First-principles data

Calculations on a surface O atom (bonded to 3 Hf, and to Hf of the adsorbate; 2.1 Å below the adsorbate-free surface's top heavy atom) beside the adsorbed product of the step O-H* + (O)2Hf(NMe2)2* → (O)3Hf(NMe2)* + HNMe2 (earlier: Hf(NMe2)4 binds at O-H and loses NMe2 as HNMe2, then the grafted group loses NMe2 as HNMe2 to another O-H) on hydroxylated monoclinic HfO2(-111), with 2.3 terminal OH and 2.3 bridging OH per nm² (coverage 0.76 per nm²) with r2SCAN+rVV10 (remark: the product may have lower forms) yield a length of the shortest oxygen–hafnium bond of 2.07 Å, a largest bond length d(O–Hf) of 2.18 Å and an O–Hf bond length to the adsorbate of 2.67 Å.